Computed values

Task: estimate the DFT-r2SCAN result for a Fe dopant on a vanadium site (Fe_V) in MgV₂P₂O₁₀ (space group #12) (1 in 6) (remark: doubtful: two programs disagree under PBEsol).
Answer: substitution energy 4.40 eV

Q: What does AM05 give for the neutral Po self-interstitial (Poᵢ) in NiAs-type nickel polonide (32-atom cell, Ni-rich) (remark: doubtful: it includes the strain energy of another functional's geometry)?
A: The formation energy is 4.36 eV.

Task: estimate the DFT-HSE06 result for the (010) surface of LuNi (space group Pnma) (8.0 Å film).
Answer: density of states within about 0.2 eV of the Fermi level 0.541 states/eV per atom

Q: What does SG4 give for a Hf dopant on an Y site (HfY) in MgYSc₄ (space group #123) (1 in 4) (remark: doubtful: it includes the strain energy of another functional's geometry)?
A: The substitution energy is 0.26 eV.

Task: estimate the DFT-HSE06 result for the (100) ScPtCu surface (space group #107) (5.0 Å film) (remark: doubtful: it includes the strain energy of another functional's geometry).
Answer: surface energy 1.85 J/m2

Task: estimate the HSE12 result for the (100) facet of SrO₂ (strontium peroxide) (space group #63) (7.7 Å film).
Answer: calculated band gap 4.33 eV

Task: estimate the DFT-HSE06 result for CeBr3 (space group P63/m).
Answer: largest spin moment on one atom 0.982 μB

Task: estimate the DFT-PBEsol result for a Se dopant on a Br site (SeBr) (next to 1 Ca and 2 Pb) in a sheet of Ca₂PbBr₆ (1 in 18).
Answer: work function 6.45 eV

Task: estimate the r²SCAN+rVV10 result for Ni₃Si₄ (space group #12).
Answer: volume 12.4 Å³/atom

Task: estimate the DFT-HSE06 result for a neutral Se-site vacancy (VSe) (site 1 of 4) in Sc₂GeSe₄ (space group #160) (28-atom cell, from the pure elements) (remark: doubtful: it includes the strain energy of another functional's geometry).
Answer: formation energy 2.57 eV

Task: estimate the BEEF-vdW result for an Y dopant on a Ca site (YCa) (16-fold site) in Ca₃Ni₇Si₂ (space group #12) (1 in 9).
Answer: density of states within about 0.4 eV of the Fermi level 0.553 states/eV per atom

Task: estimate the DFT-r2SCAN result for HfCrSi (space group #62).
Answer: lattice constant a 6.688 Å, lattice constant b 3.430 Å, lattice constant c 7.836 Å, density 9.556 g/cm³, mean distance to the nearest neighbour 2.494 Å and shortest distance between two atoms 2.410 Å

Task: estimate the DFT-HSE06 result for the (0001) rhombohedral europium oxyfluoride surface (6.4 Å film).
Answer: largest spin moment on one atom 5.916 μB

Q: What does DFT-r2SCAN give for a neutral Ru-site vacancy (VRu) (site 2 of 2) in Ti₅Ru₄Zn (space group #123) (40-atom cell)?
A: The mean outward shift of the defect site's first shell of neighbours is -0.057 Å and the largest shift of a host atom is 0.075 Å.

Task: estimate the DFT-HSE06 result for a (101̄1)-cut slab of Ti₄Mo₃ (about 11 Å thick ({433} on the underlying cubic axes)).
Answer: density of states within about 0.2 eV of the Fermi level 0.929 states/eV per atom

Q: What does N12-SX give for the (001) IrSnSe surface (space group #14) (8.9 Å film) (remark: doubtful)?
A: The work function is 4.76 eV.